First-principles data

Within transition-state theory on rev-vdW-DF2//r2SCAN+rVV10 (no better than guessing on published processes), the initial uptake of tricarbonyl(trimethylenemethane)ruthenium after the inhibitor bis(dimethylamino)dimethylsilane (100 Pa; a full layer wherever it stays) on bare Co(0001) surface versus a methylated amorphous SiO2 surface used to model SiOCH, with 2.8 Si-CH3 and 1.4 OH per nm² (partial pressure of the precursor: 10 Pa) (remark: this method missed its lab check on sticking probabilities; first steps on ideal surfaces, not a film's selectivity; one patch of a glass that a learned potential made; the limits are for a further step that takes 1 s or no time; the slab may have a lower form; this approach missed its lab check on selectivity; uptake on Co(0001) may be too high; uptake on SiOCH may be too high) is found to have a lower bound on log10 of the ratio of uptake rates, Co(0001) to SiOCH, at 150 °C of 21.5 and an upper limit of log10 of the uptake rate on Co(0001) over that on SiOCH at 150 °C of 22.5.